Simulation summary

Compound, Space group, Case, Method, Remark, Result
H3O⁺-mediated Si–N bond hydrolysis in Si(NH2)3–N(CH3)2 (SiCN cluster model) in aqueous solution, -, "3 further explicit waters, etchant at 1 mol/L, associative path", ωB97M-V/SMD//B3LYP-D4, this method missed its lab check, "electronic energy of the pre-reaction complex with respect to the separated reactants -117.0 kJ mol⁻¹; ΔE‡_el (separated reactants → TS1, Si-O bond formation) -100.1 kJ mol⁻¹; electronic energy of the first intermediate (adduct) relative to the separated reactants -114.6 kJ mol⁻¹; TS2 electronic energy (3 × H transfer, vs. free reactants) -95.7 kJ mol⁻¹; electronic energy change on forming the second intermediate (an adduct) from the isolated reactants -186.4 kJ mol⁻¹; electronic energy of transition state 3, where the silicon–nitrogen bond breaks and hydrogen is transferred, relative to infinitely separated reactants -134.4 kJ mol⁻¹"
"Cu_5 on bare Ge(100)-p(2×2) featuring buckled surface dimers, no passivation", -, "lowest form found, unreacted with the surface", DFT-PBEsol, the same calculation in r2SCAN+rVV10 missed its lab check; may include a change of the surface itself; an atom lies within the surface, "energy per metal atom referenced to the bulk phase of the metal 0.70 eV; per-atom atomisation energy of the adsorbed cluster into gas-phase atoms, leaving the clean slab 3.38 eV; reaction energy for dissociation into adsorbed fragments of 3 and 2 atoms -0.43 eV"
reaction Mo(CH2CHCH2)Cp(CO)2* → Mo(CH2CHCH)Cp(CO)2* + H* on Mo(110) precovered with 2.9 CH2CHCH2 per nm², -, 1.75 nm² cell, r2SCAN+rVV10//rev-vdW-DF2, "the same calculation in rev-vdW-DF2 missed its lab check on clean surfaces' barriers; the layer rearranges into a higher form than its reference, and a lower one may exist; the search may have missed a lower arrangement of the layer; only an estimate, as no saddle converged", "transition-state energy referenced to the vapor-phase reactant -2.56 eV; coverage-induced shift of the transition-state energy from its clean-surface value, both relative to the gas phase 2.28 eV"
reaction Ru(CH3)Cp(CO)2* → Ru(CH2)Cp(CO)2* + H* on Ru(0001), -, -, rev-vdW-DF2, this method puts whole depositions too far uphill, reaction energy with each species adsorbed separately -0.72 eV
O-site N dopant in amorphous InGaZnO (In/Ga/Zn = 2/1/3), -, "at an O site originally bonded to Zn at 1.98 Å, Zn at 2.02 Å, In at 2.07 Å, In at 2.23 Å", HISS, "a learned potential made the glass; not checked against measurements, and a related check on crystals missed; one site in one model", "energy of reaction of ½N2 with the oxygen vacancy of charge 0 to give a filled site of charge -1 (Fermi level at the bottom of the conduction band, negative if energetically favourable) 0.11 eV; energy of reaction of ½N2 with the oxygen vacancy of charge +2 to give a filled site of charge -1 (Fermi level at the bottom of the conduction band, negative if energetically favourable) -1.80 eV"
Ti5Si3, P63/mcm, -, RPBE, not checked against measurements, "ballistic-limit conductance per cross-sectional area, current crossing the (0001) plane 0.388 ×10¹⁵ S/m²; ballistic-limit conductance per cross-sectional area, current crossing the (10-10) plane 0.280 ×10¹⁵ S/m²; ballistic-limit conductance per cross-sectional area, current crossing the (11-20) plane 0.277 ×10¹⁵ S/m²; ballistic-limit conductance per cross-sectional area, current crossing the (10-11) plane 0.369 ×10¹⁵ S/m²; mean ballistic G/A, averaged over all planes 0.335 ×10¹⁵ S/m²"
amorphous Ta2O5 with 4.7 OH/nm², -, "MoO2Cl2 adsorbed on a full inhibitor layer of butylphosphonic acid (bound by BuPO3H2 + OH* → PC4H10O3* + H2O; 4.7 per nm²), 1.27 nm² cell", optB88-vdW//r2SCAN+rVV10, not checked against measurements; one patch of a glass that a learned potential made; the slab has a lower form, energy change on adsorption of the intact molecule (negative if bound) -0.63 eV
tin at the Σ7 (321)[-111] symmetric tilt grain boundary in fcc gold, -, "most stable site, one solute atom per 0.95 nm²", DFT-r2SCAN, -, shortest Sn–Au interatomic distance involving the solute 2.71 Å; Bader charge of the tin solute 0.95 e; site volume of the Sn solute from Voronoi tessellation 19.5 Å^3
pseudomorphic Rh on bare MgO(100), -, -, r2SCAN+rVV10, this method missed its lab check on wetting, "wetting energy per atom for monolayer 1 (relative to unstrained bulk metal, negative if wetting is favorable) 2.36 eV; per-atom energy of added monolayer 2 with the unstrained bulk metal as zero -0.20 eV; per-atom energy of added monolayer 3 with the unstrained bulk metal as zero 0.56 eV; Δγ for the first monolayer, bulk-metal reference 4.29 J m⁻²; binding energy per atom of the first monolayer relative to free atoms (positive = bound) 3.43 eV"
the gas-phase reaction InCl2(NEtMe) → InHCl2 + MeN=CHMe, -, -, PBE0-D3(BJ), not checked against measurements, "enthalpy of activation, ΔH‡, at T = 298 K for one step 144.2 kJ mol⁻¹; Δ‡S (one step, 298 K, 1 bar) -8 J/(mol K)"
loss of I⁻ from AsH2I on gas-phase electron attachment to leave neutral AsH2, -, -, CCSD(T)//ωB97X-D3(BJ), not checked against measurements, thermochemical reaction threshold ΔE(0 K) -0.97 eV
single gas-phase pair of neutral Si and Kr atoms, -, lowest electronic state found, scalar-relativistic r2SCAN, -, highest occupied one-electron energy level at an internuclear separation of 0.5 Å -2.97 eV; highest occupied one-electron energy level at an internuclear separation of 0.6 Å -2.88 eV; highest occupied one-electron energy level at an internuclear separation of 0.7 Å -2.92 eV; highest occupied one-electron energy level at an internuclear separation of 0.8 Å -3.07 eV; highest occupied one-electron energy level at an internuclear separation of 0.9 Å -3.26 eV; highest occupied one-electron energy level at an internuclear separation of 1 Å -3.18 eV
4L-WSe2 (AbA BcB AbA BaB), -, "sites lettered from the bottom, anions in capitals", optB86b-vdW, not checked against measurements, lattice constant a (taken from the isolated layer and kept fixed) 3.297 Å; interlayer binding energy E_b per interface 25.00 meV Å⁻²; electrostatic potential difference (vacuum above minus vacuum below) 0.0 mV; OOP 2D polarization (positive when pointing up) 0.000 pC/m
5-coordinate surface site on α-AlF3(01-12), -, "reaction Al(NH3)* + 3 F* → Al vacancy + AlF3(NH3)(g) at a top Al atom (originally bonded to 5 F), 1.92 nm² cell", ωB97M-V//r2SCAN+rVV10, not checked against measurements, E_des of the etch product 6.09 eV
gas-phase dissociation Ru(EtCp)Et⁺ → Ru(EtCp) + C2H5⁺, -, -, ωB97M-V//ωB97X-D3(BJ), not checked against measurements, ΔE_diss(0 K) 4.73 eV
"InGaZnO4 (amorphous, quench rate = 3 K/ps)", -, "O atom (neighbours Zn at 1.95 Å (which has 4 O), In at 2.01 Å (4 O), In at 2.09 Å (5 O)), defect-free, quenched sample 2, 1 eV broadening, energy scale calibrated to ZnO's measured peak", r2SCAN with half a core hole, not checked against measurements; a learned potential made the glass, O K-edge XAS peak cross-section (1st of 3 peaks) 1.15 Mb; absolute height of the 2nd of 3 peaks in the oxygen K-edge absorption spectrum 0.77 Mb; O K-edge NEXAFS cross section at the 3rd of 3 maxima 0.86 Mb
"EtSH adsorbed on W(110), with half a layer of O in threefold hollows (2×1)", -, "coverage 0.88 per nm², intact", r2SCAN+rVV10, "at best metastable, as a reacted form is lower in r2SCAN+rVV10", "Q_Bader(adsorbate), net 0.02 e; ΔWF on adsorption -1.13 eV"
gas-phase reaction Ir(iPr-amd)(chd) + NH3 → Ir(NH2)(chd) + HiPr-amd, -, "chd: 1,3-cyclohexadiene, iPr-amd: N,N'-diisopropylacetamidinato", transition-state theory on PBE0-D3(BJ)//ωB97M-V, not checked against measurements; the saddle lies below the separated products; the barrier from the reactants' complex may be much higher, base-10 logarithm of the per-molecule reaction rate in s⁻¹ at 200 °C and p(co-reactant) = 100 Pa -1.6; base-10 logarithm of the per-molecule reaction rate in s⁻¹ at 300 °C and p(co-reactant) = 100 Pa -1.0; base-10 logarithm of the per-molecule reaction rate in s⁻¹ at 400 °C and p(co-reactant) = 100 Pa -0.6
Al3Nb, I4/mmm, "randomly placed Nb atoms on Al sites, D022 structure, 6.2 per 100 lattice sites, or 8% of the Al sites, atoms at rest, averaged over directions", PBEsol + Kubo-Greenwood, "not checked against measurements; the true value may be far higher, owing to localization; may be somewhat high, as the method gives the perfect crystal a resistivity too; the host has few or slow carriers, so it may be off severalfold", residual resistivity ρ_0 327 micro-ohm cm; specific residual resistivity of the defects ρ_0/c 52 μΩ cm per % of sites
"AlN (wurtzite), La content 8.33% of cation sites", -, "(0001) film at -3% biaxial strain, one quasi-random Al44La4N48 cell, single domain", r2SCAN+rVV10, not checked against measurements, elastic tensor component C11 378 GPa; elastic tensor component C12 176 GPa; elastic tensor component C13 118 GPa; elastic tensor component C33 399 GPa; elastic tensor component C44 86 GPa
4H-silicon carbide, -, "point defect Ta_i, net spin 0 μB at charge +3 and 1 μB at charge +2", HISS, -, mass-weighted displacement ΔQ between charge states +3 and +2 2.00 amu^½ Å; largest atomic displacement between the +3 and +2 charge states 0.13 Å
gas-phase silylation WH2Cp2 + Si2H6 → WH(SiH3)Cp2 + SiH4, -, -, PBE0-D3(BJ)//ωB97X-D3(BJ), not checked against measurements, ΔH_rxn at 298 K -30.9 kJ mol⁻¹
"H2 on unpassivated CoSi2(111), Si-Co-Si trilayer-terminated", -, "coverage 0.91 per nm², intact", r2SCAN+rVV10, "at best metastable, as a reacted form is lower in r2SCAN+rVV10", "Q_Bader(adsorbate), net -0.01 e; ΔWF on adsorption -0.01 eV"
gas-phase ion-pair formation e⁻ + HfCl3(OEt) → HfCl2(OEt)⁺ + Cl⁻ + e⁻, -, -, B2GP-PLYP-D3(BJ)//ωB97X-D3(BJ), not checked against measurements, thermochemical reaction threshold ΔE(0 K) 8.82 eV